Compound & Space group & Theory & ΔH$_{mix}$ relative to Ta$_2$Ru (I4/mmm) and Nb$_2$Ru (I4/mmm) [meV per atom] \\
\hline
TaNbRu & Fmm2 & DFT-LDA & -2.109 \\
ordered Ta$_{1.5}$Nb$_{0.5}$Ru & Amm2 & optB86b-vdW & -1.581 \\